Formula & Case & Method & Remark & log10(equilibrium coverage) of the molecularly adsorbed species at 250 °C, as a fraction of sites and with reactions neglected \\
\hline
amorphous Si3N4 with 4.3 NH2 and 4.3 NH per nm² & (cyclopentadienyl)tris(dimethylamido)hafnium adsorbed on a full inhibitor layer of benzotriazole (bound by benzotriazole + NH2* → C6H4N3* + NH3; 3.4 per nm²), 1.16 nm² cell, gas at 10 Pa & transition-state theory on ωB97M-V//r2SCAN+rVV10 & not checked against measurements; one patch of a glass that a learned potential made; the slab has a lower form; with estimated vibrations & -7.8 \\